Crystal  Symmetry  System  Method  Remark  Result
NaHg₂GaS₄  P1, triclinic  -  PBEsol  -  directionally averaged hole effective mass (harmonic mean) 0.365 m0; relative energy vs. I4̄2m ordering 26.16 meV atom⁻¹
Pb2MoO5  I4mm  -  PBEsol  -  directionally averaged hole effective mass (harmonic mean) 0.931 m0
PbMgSe2  Cm  -  PBEsol  -  directionally averaged hole effective mass (harmonic mean) 0.580 m0; relative energy vs. C2/m ordering -9.450 meV atom⁻¹
Cu₂HgTiS₄  I4̄2m, tetragonal  +0.75% axial strain in the [100] direction  WC  doubtful  directionally averaged hole effective mass (harmonic mean) 0.607 m0